Simulation summary

Compound; Symmetry; System; Theory; Remark; Result
conversion of H3PO4 and SiH2(SiH3)2 to P(O)(OH)2(OSiH2SiH3) and SiH4 in an aqueous medium; -; solutes in molecular (undissociated) form, 1 M in pure water, implicit solvation only; PBE0-D3(BJ)/SMD//B3LYP-D4; checked against only a few measurements; reaction Gibbs energy ΔrG at 25 °C -49.0 kJ mol⁻¹
HiPr-amd adsorbed on Si-terminated NiSi2(111); -; HiPr-amd: N,N'-diisopropylacetamidine; RPBE//rev-vdW-DF2; the same calculation in rev-vdW-DF2 missed its lab check; "E_ads (negative if bound) 0.07 eV; formation energy relative to CH4(g), NH3(g) and H2(g) 8.32 eV"
a-HfO2 with a surface OH coverage of 6.7 per nm²; -; "reaction [C2H5O]* + Ru(EtCp)2 → EtCp* + [C2H5O]Ru(EtCp) (Ru(EtCp)2 = bis(ethylcyclopentadienyl)ruthenium) at a full inhibitor layer of ethanol (bound by EtOH + OH* → C2H5O* + H2O; 5.9 per nm²), less one molecule per cell,, 1.19 nm² supercell, gas pressure 10 Pa"; transition-state theory on rev-vdW-DF2//r²SCAN+rVV10; "not checked against measurements; from a constrained structure, not a true saddle; one patch of a glass that a learned potential made; the final products' energy is unknown; with estimated vibrations"; "log10 of the net rate per site in s⁻¹ at 150 °C, ignoring competing reactions -58.9; log10 of the net rate per site in s⁻¹ at 250 °C, ignoring competing reactions -48.0; log10 of the net rate per site in s⁻¹ at 350 °C, ignoring competing reactions -40.6"
β-Si3N4(0001) with 6.0 × 10¹⁴ F/cm² and 6.0 × 10¹⁴ NH/cm²; -; etch step (*N)2(*NH)SiF + HCl(g) → (*N)2SiClF···*NH2 (HCl adding across the Si-N back bond (to *NH)), simulation box with 1.50 nm² in-plane area; HSE06-D3(BJ)//r²SCAN+rVV10 with a ωB97M-V cluster correction; not checked against measurements; "E_ads of the reactant (negative if bound) -0.26 eV; energy of the product state with respect to the non-interacting reactants 0.86 eV"
TiO2 (anatase, 8 f.u. cell, 1 Sn in place of Ti); -; film orientation: (101), biaxial strain: 0%, SG: P-42m; r²SCAN+rVV10; not checked against measurements; "mean distance between titanium and its coordinating neighbours 1.949 Å; shortest Ti bond length 1.904 Å; effective coordination number (ECN) of titanium 5.9; maximum displacement d_max of Ti from its ideal site 0.07 Å; mean distance between tin and its coordinating neighbours 2.032 Å; shortest Sn bond length 2.014 Å"
hafnium-doped, cation-deficient Al0.75Sc0.25N, hexagonal BN-like polymorph with planarity enforced, 18.8% dopant and 6.25% compensating vacancies on cation sites; -; stress-free, Al24Sc12Hf9N48 SQS supercell, one configuration; DFT-LDA; not checked against measurements; "unit-cell parameter a 3.464 Å; unit-cell edge c 4.325 Å"
BH2Cl* → BH2* + Cl* on Rh(111); -; -; optB88-vdW//rev-vdW-DF2; the same calculation in rev-vdW-DF2 missed its lab check; "barrier height from the adsorbed reactant to the transition state 0.40 eV; transition-state energy relative to the gas-phase reactant -1.68 eV"
amorphous In-Ga oxide (In:Ga = 1:5); -; "O atom (bonded to 3 Ga; 3.24 Å from the defect) at an O vacancy (charge +2; the missing O was bonded to 3 Ga; nearest metals Ga at 2.0 Å, Ga at 2.1 Å, Ga at 2.5 Å, In at 3.0 Å and Ga at 3.3 Å)"; r2SCAN meta-GGA; "such values missed their lab check; a learned potential made the glass"; "C_Q(¹⁷O) 6.20 MHz; asymmetry parameter of the nuclear quadrupole interaction 0.26"
amorphous 1:4:1 indium-gallium-zinc oxide; -; "In atom (neighbours O at 2.09, 2.14, 2.15, 2.17, 2.21 and 2.27 Å; nearest metal Ga at 3.00 Å; 5.32 Å from the defect) at an O vacancy holding one H (charge 0; as H on metal; the missing O was bonded to 2 Ga and 1 Zn; nearest metals Ga at 1.8 Å, Ga at 2.0 Å, Zn at 2.1 Å, Ga at 2.9 Å and Ga at 3.6 Å)"; HSE06 on r²SCAN geometries; "a learned potential made the glass; it may ionize in a larger cell; this form is never the stable one in HSE06"; "Ns↑ − Ns↓ in the atom's PAW sphere 0.004 electrons; p-orbital spin population in the atom's PAW sphere 0.001 electrons; d contribution to the atomic spin moment inside the PAW sphere 0.001 electrons"
4H-SiC; P63mc; B on Si's site next to a vacancy of C, 4H polytype, charge -1, C1 symmetry, atom: the defect's B, with 3 C as neighbours; r2SCAN meta-GGA; -; "highest local vibrational mode (LVM) frequency with only this atom allowed to move 755 cm-1; ν̃_E (intermediate-stiffness axis, all other atoms fixed) 735 cm-1; Einstein wavenumber along the softest principal axis (all other atoms fixed) 603 cm-1"
monoclinic Ga2O3; -; C at the O position (CO), threefold-coordinated O site with two tetrahedral Ga neighbors, neutral charge state, C relaxed off-center, defect concentration 1×10²⁰ cm⁻³; r²SCAN + T-matrix and Boltzmann transport; this method missed its lab check; "mean phonon scattering rate at 1.5 THz due solely to defect-induced IFC changes 0.99 ns⁻¹; mean phonon scattering rate at 2 THz due solely to defect-induced IFC changes 4.9 ns⁻¹; mean phonon scattering rate at 3 THz due solely to defect-induced IFC changes 15 ns⁻¹; mean phonon scattering rate at 4 THz due solely to defect-induced IFC changes 65 ns⁻¹; mean phonon scattering rate at 6 THz due solely to defect-induced IFC changes 83 ns⁻¹"
adsorbate reaction BI* + H* ⟶ HI* + B* on the (321) surface of molybdenum; -; -; harmonic transition-state theory on r²SCAN+rVV10//rev-vdW-DF2; "the same calculation in rev-vdW-DF2 missed its lab check on barriers; only an estimate, as no saddle converged"; "log10 of the forward rate coefficient in s⁻¹ per surface site at 200 °C, for unit coverages of the reactants 2.1; log10 of the forward rate coefficient in s⁻¹ per surface site at 300 °C, for unit coverages of the reactants 4.1; log10 of the forward rate coefficient in s⁻¹ per surface site at 400 °C, for unit coverages of the reactants 5.6"